DFT results

At the HSE06+D3(BJ) level, a neutral Ta vacancy (4-fold site) in Ta2W2S7Te (space group P1) (24-atom cell, from the pure elements) (remark: doubtful: it includes the strain energy of another functional's geometry) shows an E_form of 5.1 eV.
According to r2SCAN+D3(BJ), neutral V_Hf in Hf2NbTe2 (space group I4/mmm, no. 139) (vs. pure elements, 25 atoms/cell) has an E_form of 3.1 eV.
According to SCAN+rVV10, neutral V_Sn in Mg5Sn2 (space group C2/c, no. 15) (in the magnesium-rich limit, using a cell of 28 atoms) (remark: doubtful: it includes the strain energy of another functional's geometry) has an E_form of 1.1 eV.
At the DFT (LDA) level, neutral V_Ag (site 2 of 2) in PdAg2 (space group Pnma, no. 62) (in the palladium-rich limit, using a cell of 36 atoms) (remark: doubtful: it includes the strain energy of another functional's geometry) shows an E_form of 1.7 eV.
According to DFT (r2SCAN), neutral Vac_Hf in Hf2VSnS8 (space group P2/m, no. 10) (vs. pure elements, 36 atoms/cell) (remark: doubtful: it includes the strain energy of another functional's geometry) has an E_form of 8.2 eV.
At the r2SCAN+SOC level, neutral Y_i in Y2Au3AgGa4 (space group P-4m2, no. 115) (vs. pure elements, 30 atoms/cell) (remark: doubtful: it includes the strain energy of another functional's geometry) shows an E_form of 1.9 eV.
At the hybrid DFT (HSE06) level, neutral Ca_La in CaLa2Cu2Al7 (space group C2/m, no. 12) (vs. pure elements, 36 atoms/cell) (remark: doubtful: it includes the strain energy of another functional's geometry) shows an E_form of 0.7 eV.
According to hybrid DFT (HSE06), a neutral N vacancy (next to 2 Al and 3 Mg) in Mg3InAlN4 (space group Cc) (36-atom cell, from the pure elements) (remark: doubtful: it includes the strain energy of another functional's geometry) has an E_form of 4.7 eV.
At the DFT-PBEsol level, a neutral Hf-on-Fe antisite in Hf2MoFe3 (space group R-3m) (24-atom cell, from the pure elements) (remark: not the ground state) shows an E_form of 1.5 eV.
According to hybrid DFT (HSE06), neutral Sc_Zr (next to 5 Mg, 1 Sc and 6 Zr) in Mg3ScZr2 (space group C2/m, no. 12) (vs. pure elements, 36 atoms/cell) (remark: doubtful: it includes the strain energy of another functional's geometry) has an E_form of 0.0 eV.
According to r2SCAN+D3(BJ), neutral Pd_Ti (next to 6 Al, 4 Pd and 4 Ti) in Ti3Pd2Al2 (space group R-3m, no. 166) (vs. pure elements, 28 atoms/cell) (remark: doubtful: it includes the strain energy of another functional's geometry) has an E_form of -1.0 eV.
According to GAM, neutral V_Ag in Ag2CrGaO4 (space group C2/m, no. 12) (vs. pure elements, 32 atoms/cell) (remark: doubtful: it includes the strain energy of another functional's geometry) has an E_form of 0.3 eV.
At the hybrid DFT (HSE06) level, neutral V_W in Nb6WRh (space group I4/mmm, no. 139) (vs. pure elements, 32 atoms/cell) (remark: doubtful: it includes the strain energy of another functional's geometry) shows an E_form of 2.4 eV.
At the HSE06+D3(BJ) level, neutral V_Se (site 1 of 4) in SnPt2S2Se4 (space group Cm, no. 8) (vs. pure elements, 36 atoms/cell) (remark: doubtful: it includes the strain energy of another functional's geometry) shows an E_form of 2.3 eV.
According to DFT-PBEsol, neutral In_Nb (site 3 of 4) in Nb15In (space group Pm-3m, no. 221) (in the niobium-rich limit, using a cell of 32 atoms) has an E_form of 0.3 eV.
According to DFT-PBEsol, neutral V_Nb (site 3 of 5) in HfNb11 (space group C2/m, no. 12) (in the niobium-rich limit, using a cell of 36 atoms) has an E_form of 2.8 eV.
At the DFT-PBEsol level, a neutral In vacancy (site 2 of 7) in In7GaAs6Sb2 (space group Pm) (32-atom cell, from the pure elements) (remark: doubtful) shows an E_form of 2.2 eV.
According to DFT-PBEsol, neutral V_Cu (next to 5 Co and 7 Cu) in RuCo6Cu5 (space group Pm, no. 6) (vs. pure elements, 48 atoms/cell) has an E_form of 1.5 eV.
According to DFT (r2SCAN), a neutral Ag-on-Rh antisite in Rh2AgSe4 (space group I41/amd) (28-atom cell, from the pure elements) has an E_form of 1.9 eV.
According to DFT (r2SCAN), neutral V_Al in Y3ZnAl2 (space group P4/mmm, no. 123) (vs. pure elements, 24 atoms/cell) has an E_form of 1.4 eV.
According to r2SCAN+rVV10, neutral V_Cd (site 2 of 4) in Cd4Zn2S3Te3 (space group P1, no. 1) (vs. pure elements, 24 atoms/cell) has an E_form of 2.6 eV.
At the MACE-MPA-0 (machine-learned potential) level, neutral H_i in CrIr2Rh (space group Amm2, no. 38) (vs. pure elements, 32 atoms/cell) shows an E_form of 0.3 eV.
According to DFT (r2SCAN), a neutral Si interstitial in HfSiS (space group P4/nmm) (24-atom cell, from the pure elements) (remark: doubtful) has an E_form of 5.8 eV.
According to SevenNet-l3i5 (machine-learned potential), neutral Sn_i in La2Rh4CuSn3 (space group P-4m2, no. 115) (vs. pure elements, 30 atoms/cell) (remark: doubtful: it relaxed to a cell whose proportions differ from the given one's by over 8%) has an E_form of 0.9 eV.
According to PET-OMat-S (machine-learned potential), neutral V_Ru (next to 2 Co, 4 Mo, 4 Rh and 2 Ru) in MoRuRhCo (space group Pm, no. 6) (vs. pure elements, 32 atoms/cell) has an E_form of 2.3 eV.
According to MACE-MPA-0 (machine-learned potential), neutral V_Zr (14-fold site) in Zr3Pd5 (space group P4/mmm, no. 123) (in the zirconium-rich limit, using a cell of 32 atoms) has an E_form of 2.7 eV.
According to DFT (LDA), neutral P_Sn (3-fold site) in Sn3P4 (space group R-3m, no. 166) (in the tin-rich limit, using a cell of 28 atoms) (remark: doubtful: it includes the strain energy of another functional's geometry) has an E_form of 0.7 eV.
According to hybrid DFT (HSE06), neutral V_Hf (next to 5 Ge, 5 Hf and 5 Ti) in ordered Hf2.5Ti2.5Ge3 (space group Amm2, no. 38) (vs. pure elements, 32 atoms/cell) (remark: doubtful: it includes the strain energy of another functional's geometry) has an E_form of 3.4 eV.
According to hybrid DFT (HSE06), neutral V_Pt (next to 6 Hf, 2 Pt and 4 Si) in HfPtSi (space group P21/m, no. 11) (vs. pure elements, 36 atoms/cell) (remark: doubtful: it includes the strain energy of another functional's geometry) has an E_form of 3.4 eV.
According to WC, a neutral Sn interstitial in Pd3Sn2S2 (space group I213) (28-atom cell, from the pure elements) (remark: doubtful: it includes the strain energy of another functional's geometry) has an E_form of 1.4 eV.
At the hybrid DFT (HSE06) level, neutral V_Pt in LaPtPdAl2 (space group P4/nmm, no. 129) (vs. pure elements, 30 atoms/cell) (remark: doubtful: it includes the strain energy of another functional's geometry) shows an E_form of 3.5 eV.
According to PET-OMat-S (machine-learned potential), neutral V_Pt (site 3 of 3) in Y2Pt4NiAl3 (space group P-4m2, no. 115) (vs. pure elements, 30 atoms/cell) has an E_form of 2.6 eV.